Calculated properties

Task: estimate the r²SCAN+U+rVV10 result for cesium manganese bromide (CsMn₃Br₆) in I4/mmm.
Answer: E_f -1.21 eV/atom

Q: What does r2SCAN meta-GGA give for lead bismuth iron sulfide (PbBiFeS₄) in Imm2?
A: The E_f is -0.48 eV/atom.

Q: What does r2SCAN meta-GGA give for potassium magnesium nickel hydride (KMg₂NiH₈) in P3̄m1?
A: The E_f is -0.19 eV/atom.

Task: estimate the GGA-PBE result for lead palladium fluoride (PbPdF₆) in R3̄.
Answer: E_f -1.59 eV/atom

Q: What does r2SCAN meta-GGA give for Ac₂BiO₃Br₃ in C2/m?
A: The E_f is -2.64 eV/atom.

Task: estimate the HSE06 hybrid DFT result for RbGdTeS in Pmmn.
Answer: E_f -1.80 eV/atom

Q: What does r2SCAN meta-GGA give for Zr2Ta6C7 in Fm-3m?
A: The E_f is -0.76 eV/atom.

Task: estimate the r2SCAN meta-GGA result for Zr₅Ge₃B in P6₃/mcm.
Answer: E_f -0.90 eV/atom